Computed values

formula  symmetry  case  functional  remark  result
amorphous InGaZnO4 (cooled at 270 K/ps)  -  O atom (bonded to 3 Ga at 1.86 to 1.91 Å), defect-free, quenched sample 2  LAK on r²SCAN geometries  such values missed their lab check; a learned potential made the glass  nuclear quadrupole coupling constant C_Q of ¹⁷O 4.91 MHz
methylated amorphous SiO2 (a model of SiOCH), with 2.8 Si-CH3 and 1.4 OH per nm²  -  reaction HexSH → C6H13S* + H* (by S-H scission, opening one of the surface's Si-O bonds; HexSH = hexanethiol), 1.45 nm² cell, gas at 10 Pa  transition-state theory on optB88-vdW//r²SCAN+rVV10  r2SCAN+rVV10 missed its lab check on sticking probabilities; one patch of a glass that a learned potential made; the product can fall back, so it assumes a further step that takes 1 s; the slab may have a lower form; with estimated vibrations  log10 of net reaction events per site per second at 150 °C, disregarding competing reactions -23.2; log10 of net reaction events per site per second at 250 °C, disregarding competing reactions -21.6; log10 of net reaction events per site per second at 350 °C, disregarding competing reactions -20.5; log10 of net reaction events per site per second at 450 °C, disregarding competing reactions -19.7
gas-phase dissociative electron attachment e⁻ + GaMe3(OH2) → GaMe2(OH2)⁻ (as loosely held pieces) + CH3  -  -  B2GP-PLYP-D3(BJ)//ωB97X-D3(BJ)  not checked against measurements  thermochemical threshold Eth(0 K) 2.16 eV
one Ti atom on free-standing graphene with a single C vacancy under 4% biaxial tensile strain  -  -  HSE06+rVV10 on r²SCAN+rVV10 geometries  the same calculation in r2SCAN+rVV10 missed its lab check  E_sheet + E_free atom − E_sheet+atom at the most stable site 8.69 eV; energy at the global minimum site vs. adatom on the pristine sheet -6.83 eV
amorphous In-Ga-Zn oxide (In:Ga:Zn = 4:2:3)  -  O atom (bonded to 1 In, 1 Ga and 2 Zn at 1.90 to 2.19 Å), defect-free, quenched sample 1  HSE06 on r²SCAN geometries  such values missed their lab check; a learned potential made the glass  nuclear quadrupole coupling constant C_Q of ¹⁷O 2.86 MHz
OH adsorbed on hydroxylated rutile SnO2(110), with 4.7 terminal OH and 4.7 bridging OH per nm²  -  coverage 0.78 per nm², reacted: OH2 (with H from the surface, unbound)  RPBE-D3//r²SCAN+rVV10  not checked against measurements; depends on the slab's thickness; other products may be lower  adsorption energy with surface reaction, referenced to the gas-phase molecule (exothermic negative) -0.64 eV
Al(CH3)Cl* dissociation into AlCl* and CH3* on the Al/Sc-terminated Al3Sc(111) surface  -  -  r²SCAN+rVV10//rev-vdW-DF2  the same calculation in rev-vdW-DF2 missed its lab check  activation barrier relative to the adsorbed reactant 1.14 eV
amorphous In-Ga-Zn oxide (In:Ga:Zn = 1:3:6)  -  Ga atom (bonded to 4 O; 2.07 Å from the defect) at an O vacancy (charge +2; the missing O was bonded to 1 Ga and 3 Zn; nearest metals Ga at 2.1 Å, Zn at 2.4 Å, Zn at 2.4 Å, Zn at 2.6 Å and Zn at 2.9 Å)  LAK on r²SCAN geometries  such values missed their lab check; a learned potential made the glass; includes a lasting rearrangement of the glass  gallium-71 quadrupolar coupling C_Q 19.9 MHz
the aqueous cleavage of the Ti-O bond of Ti(OH)3-OSi(OH)3 (a cluster model of a silicate of Ti) by H2O2 (keeping its O-O bond)  -  3 further explicit waters, etchant at 1 mol/L, a path on which the metal first binds the new group  B3LYP-D4/C-PCM  this method missed its lab check; a lower path may exist; the metal has fewer neighbors than in many solids, so may react far more easily than its film; the metal may hold too few waters; ωB97M-V's barriers on metals are below measured ones; forms with a further bridge, which can be much lower, were left out  Gibbs free energy increase at 25 °C between the two points that define the ωB97M-V barrier 39.4 kJ mol⁻¹
amorphous indium gallium zinc oxide with an atomic ratio of In:Ga:Zn = 2:1:1  -  Ga atom (bonded to 4 O; 3.56 Å from the defect) at an O vacancy (charge +2; the missing O was bonded to 1 In, 1 Ga and 2 Zn; nearest metals Zn at 1.9 Å, In at 2.4 Å, Zn at 2.8 Å, Ga at 2.8 Å and Ga at 3.6 Å)  r²SCAN  not checked against measurements; a learned potential made the glass; includes a lasting rearrangement of the glass; without the cell's charged background, about 0.2 eV higher per unit of positive charge; with the core hole its sign may differ  initial-state Ga 1s core-level shift (CLS) from the mean Ga binding energy in the defect-free film 0.10 eV; Ga 1s binding energy shift without final-state effects, relative to the same atom in the absence of the defect 0.06 eV
bare, unpassivated (001) surface of the monoclinic polymorph of HfO2  -  reacted EtOH (split into C2H5O (on Hf) and H (on O)), coverage 0.95 × 10¹⁴ cm⁻²  r²SCAN on r²SCAN+rVV10 geometries  the surface is metastable, as it has a lower form; other products may be lower  ΔE_vac (adsorbate-covered minus adsorbate-free surface) -0.30 eV
wurtzite aluminium nitride  -  N-site C  r²SCAN  the spin is unsure  no. of unpaired electrons for defect charge +5 0.0; no. of unpaired electrons for defect charge +1 2; no. of unpaired electrons for defect charge 0 1; no. of unpaired electrons for defect charge -1 0.0; C local moment for q = +1 (PAW sphere) 0.64 μB; C local moment for q = 0 (PAW sphere) 0.31 μB
amorphous In2O3  -  O atom (bonded to 3 In; 3.08 Å from the defect) at an O vacancy holding one H (charge -1; as H on metal; the missing O was bonded to 3 In; nearest metals In at 1.4 Å, In at 1.9 Å, In at 2.3 Å, In at 3.1 Å and In at 3.8 Å)  r²SCAN  not checked against measurements; a learned potential made the glass; metals trap two of the electrons, and in HSE06 such forms are almost never as stable as charge +1; without the cell's charged background, about 0.2 eV higher per unit of positive charge; with the core hole its sign may differ  initial-state O 1s core-level shift (CLS) from the mean O binding energy in the defect-free film -0.64 eV; O 1s binding energy shift without final-state effects, relative to the same atom in the absence of the defect -0.03 eV
m-zirconium oxide  -  Cl-Ge pair (Cl_O–Ge_Zr), +1 charge state, on the oxygen site with 3 zirconium neighbors between 2.05 and 2.16 Å  r²SCAN  such values missed their lab check  ΔEB(O 1s) w.r.t. perfect bulk (initial-state approx., 1 atom, 5.2 Å from defect center) 0.34 eV; ΔEB(O 1s) w.r.t. perfect bulk (initial-state approx., 1 atom, 5.4 Å from defect center) 0.36 eV
W (wolfram)  Im-3m  exchange of a solute Co atom with a neighboring W vacancy, d = 2.74 Å, Δ(x, y, z) = (0.5, 0.5, 0.5) in fractional coordinates  PBEsol + a wind-force scattering model  the same calculation in r2SCAN missed its lab check; the functionals differ widely; its sign is often wrong in transition metals  electron-wind parameter K = ρZ_wind for I ∥ jump vector, counted negative when the wind drives the atom along the electron flow -195 μΩ·cm
surface reaction MoO(NH2)Cl4(ads) → MoO(NH2)Cl3(ads) + Cl(ads) on the Mo/N-terminated (001) plane of β-Mo2N  -  -  harmonic transition-state theory on rev-vdW-DF2  this method missed its lab check on barriers  log10 k_fwd (s⁻¹) at 200 °C 11.8; log10 k_fwd (s⁻¹) at 300 °C 12.0; log10 k_fwd (s⁻¹) at 400 °C 12.1; base-10 logarithm of the per-site reverse rate constant in s⁻¹ at 300 °C and unit coverages -11.1
gas-phase reaction Si(CH3)2(N(CH3)2)2 + HOSiH2OSiH2OH → Si(CH3)2(N(CH3)2)(OSiH2OSiH2OH) + HN(CH3)2  -  second reactant: a molecular model of a pair of neighbouring silanols; surface modeled: silica  transition-state theory with Eckart tunneling on r²SCAN-D4//ωB97X-D3(BJ)  not checked against measurements; a proton relay through the neighboring OH wasn't searched, and can be far lower; part of the path wasn't followed, so the barrier may be higher  base-10 logarithm of the limiting high-pressure rate constant k∞ in cm³ molecule⁻¹ s⁻¹ at 100 °C -21.1; base-10 logarithm of the limiting high-pressure rate constant k∞ in cm³ molecule⁻¹ s⁻¹ at 200 °C -20.4; base-10 logarithm of the limiting high-pressure rate constant k∞ in cm³ molecule⁻¹ s⁻¹ at 300 °C -19.9; base-10 logarithm of the limiting high-pressure rate constant k∞ in cm³ molecule⁻¹ s⁻¹ at 400 °C -19.5
second intermediate in the aqueous cleavage of the Si-O bond of Si(NH2)(OH)2-OSiH3 (a cluster model of silicon oxynitride) by acid hydrolysis with H3O⁺  -  3 further explicit waters, etchant at 1 mol/L, associative path; at this point: adduct  B3LYP-D4/C-PCM  -  length of the Si–O bond to the leaving group 1.653 Å
amorphous oxide of In and Ga in the atomic ratio 1:5  -  In atom (neighbours O at 2.06, 2.12, 2.16, 2.17, 2.27 and 2.36 Å; nearest metal Ga at 3.06 Å; 4.3 Å from the defect) at an O vacancy holding one H (charge 0; as H on metal; the missing O was bonded to 1 In and 2 Ga; nearest metals Ga at 1.8 Å, In at 2.1 Å, Ga at 2.7 Å, Ga at 3.5 Å and Ga at 3.6 Å)  HSE06 on r²SCAN geometries  a learned potential made the glass; it may ionize in a larger cell; this form is never the stable one in HSE06  s-like net spin within the atom's PAW radius 0.005 electrons; np↑ − np↓ within the atomic PAW sphere 0.001 electrons; local d spin magnetization in the PAW sphere 0.000 electrons
reaction Ni(tmeda)* → Ni(CH3N(CH3)CH2CHN(CH3)CH3)* + H* on Al/Ni-terminated NiAl(110)  -  tmeda: tetramethylethylenediamine  RPBE//rev-vdW-DF2  the barrier may be too low, as DFT didn't follow the whole path  activation barrier relative to the adsorbed reactant 1.05 eV
Pt  Fm-3m  C trapped at a vacancy, C next to 5 Pt, including the vacancy's formation, C taken from diamond  r²SCAN+rVV10 on rescaled r²SCAN geometries  not checked against measurements; run without spin, though r2SCAN would give the crystal moments  solution energy without ZPE correction 2.25 eV
YNiIn  P-62m  r2SCAN structure  PBEsol  -  ⟨vF⟩ 3.83 ×10⁵ m/s
amorphous indium gallium zinc oxide with an atomic ratio of In:Ga:Zn = 1:1:2  -  Ga atom (neighbours O at 1.79, 1.84, 1.85 and 1.87 Å; nearest metal Zn at 2.63 Å), defect-free, melt-quenched sample 6  HSE06 ΔSCF on r²SCAN geometries  not checked against measurements; a learned potential made the glass  XPS chemical shift ΔEb of the Ga 2p level relative to its mean in the defect-free film -0.43 eV
one potassium adatom on free-standing graphene bearing a Stone-Wales defect  -  -  r²SCAN+rVV10  this method missed its lab check  E_sheet + E_free atom − E_sheet+atom at the most stable site 1.84 eV; transition-state energy for penetration relative to the free atom 10.01 eV; most favorable site energy measured from bulk potassium -0.92 eV; relative energy of the pass-through transition state (zero: K atom in its bulk) 10.93 eV; energy at the global minimum site vs. adatom on the pristine sheet -0.39 eV; transition-state energy for passing through the sheet, relative to an adatom on the pristine sheet 11.47 eV